wurtzite ZnO with Ca on 16.7% of the cation sites, stress-free, one quasi-random Zn40Ca8O48 cell, single domain
functional: r2SCAN+rVV10
remark: not checked against measurements
elastic constant C11: 186 GPa
elastic constant C12: 123 GPa
elastic constant C13: 111 GPa
elastic constant C33: 155 GPa
elastic constant C44: 34 GPa